Simulation summary

a-InGaZnO4 model prepared by cooling at 270 K/ps, In atom (bonded to 5 O and 1 H; to 6 O without the defect; 1.83 Å from the defect) at interstitial H (charge -1; as H on metal; nearest metals Zn at 1.6 Å, In at 1.8 Å, Zn at 3.0 Å, Ga at 3.2 Å and In at 3.3 Å) by LAK on r²SCAN geometries (remark: such values missed their lab check, which had only other elements; a learned potential made the glass; usually not the lowest form at this charge; includes a lasting rearrangement of the glass) => ¹¹⁵In quadrupole coupling C_Q (eQV_zz/h) 166 MHz
In2O3 with an amorphous structure, In atom (bonded to 6 O; 3.29 Å from the defect) at an O vacancy holding one H (charge +1; as H on metal; the missing O was bonded to 3 In; nearest metals In at 2.3 Å, In at 2.7 Å, In at 2.8 Å, In at 2.8 Å and In at 3.6 Å) by r2SCAN (remark: such values missed their lab check, which had only other elements; a learned potential made the glass; the sign means little, as η is near 1) => ¹¹⁵In quadrupole coupling C_Q (eQV_zz/h) 124 MHz, EFG asymmetry parameter η 0.99
amorphous oxide of In and Zn in the atomic ratio 1:1, In atom (bonded to 5 O; 2.87 Å from the defect) at interstitial H (charge -1; as H on metal; nearest metals In at 2.0 Å, In at 2.0 Å, Zn at 2.8 Å, In at 2.9 Å and In at 3.8 Å) by LAK on r²SCAN geometries (remark: such values missed their lab check, which had only other elements; a learned potential made the glass; usually not the lowest form at this charge) => ¹¹⁵In quadrupole coupling C_Q (eQV_zz/h) -138 MHz
amorphous InGaZnO_x (In/Ga/Zn molar ratio 3/1/2), In atom (bonded to 6 O; 3.80 Å from the defect) at an O vacancy holding two H (charge +2; as one H on metal and a hydroxyl; the missing O was bonded to 2 In, 1 Ga and 1 Zn; nearest metals In at 2.0 Å, In at 2.2 Å, Ga at 2.2 Å, Zn at 2.9 Å and Ga at 3.4 Å) by r2SCAN (remark: such values missed their lab check, which had only other elements; a learned potential made the glass; the sign means little, as η is near 1) => ¹¹⁵In quadrupole coupling C_Q (eQV_zz/h) 381 MHz, EFG asymmetry parameter η 0.92